DFT results

Tetrakis(dimethylamido)hafnium adsorbed on a full inhibitor layer of butyltrihydroxysilane (bound by Si(nBu)(OH)3 + OH* → SiC4H11O3* + H2O; 4.2 per nm²) on amorphous HfO2 with 6.7 OH per nm² (1.19 nm² cell) was studied in transition-state theory on r²SCAN+rVV10 (remark: not checked against measurements; one patch of a glass that a learned potential made; the reference layer relaxed to a lower form; with estimated vibrations), where its Arrhenius activation energy of molecular desorption (250 °C) equals 0.64 eV, its log10 of the prefactor of molecular desorption in s⁻¹ (250 °C) equals 19.1, its log10 of the rate constant of molecular desorption in s⁻¹ (150 °C) equals 11.5 and its log10 of the rate constant of molecular desorption in s⁻¹ (250 °C) equals 13.0.